Simulation summary

Ti2Ga3 [#83], cell and coordinates from the r²SCAN meta-GGA by DFT-r2SCAN -> average Fermi velocity 4.20 ×10⁵ m/s
BaRhIn2 [#63], geometry optimized at the r²SCAN level, axis convention a < c < b by r²SCAN + spin-orbit coupling -> average Fermi velocity 5.93 ×10⁵ m/s
PdGa5 [#140], cell and coordinates from the r²SCAN meta-GGA by DFT-HSE06 -> average Fermi velocity 10.9 ×10⁵ m/s
ZrCu2P2 [#164], cell and coordinates from the r²SCAN meta-GGA by r²SCAN + spin-orbit coupling -> average Fermi velocity 6.38 ×10⁵ m/s
half-Heusler MgPtSb, cell and coordinates from the r²SCAN meta-GGA by DFT-HSE06 -> average Fermi velocity 10.4 ×10⁵ m/s
face-centered cubic barium metal, cell and coordinates from the r²SCAN meta-GGA by DFT-PBEsol (remark: the lattice has imaginary phonons at 295 K in one or more functionals) -> average Fermi velocity 2.97 ×10⁵ m/s
Ca2Os3B5 [#5], r2SCAN-relaxed structure, b < c < a by r²SCAN + spin-orbit coupling -> average Fermi velocity 3.42 ×10⁵ m/s
LuZn3 [#62], r²SCAN meta-GGA geometry, axes labelled c, a, b from longest to shortest by DFT-HSE06 -> average Fermi velocity 6.54 ×10⁵ m/s